Computed values

* 3C-carborundum [F-43m, #216], substitutional Rh on the Si site (Rh_Si), defect charge of +1: HSE06 (partly with r2SCAN force constants) + T-matrix (remark: not checked against measurements; the defect's scattering is probably a little low; a weak resonance can come from the cell's size; from a small supercell, whose images affect the defect strongly) resonant phonon-scattering frequency 4.6 THz
* C [Fd-3m], interstitial Mg, charge +2: r2SCAN + T-matrix (remark: not checked against measurements) resonant phonon-scattering frequency 10 THz
* cubic BAs [F-43m], interstitial Cu, charge +1: PBEsol (partly with r2SCAN force constants) + T-matrix (remark: not checked against measurements) resonant phonon-scattering frequency 3.1 THz
* gallium monoarsenide, substitutional Ba on the Ga site (Ba_Ga), q = -1, Ba displaced from the lattice site after relaxation: r2SCAN + T-matrix (remark: not checked against measurements; the defect's scattering is probably a little low; a weak resonance can come from the cell's size; rough, as an atom is too loosely held to be harmonic) resonant phonon-scattering frequency 0.66 THz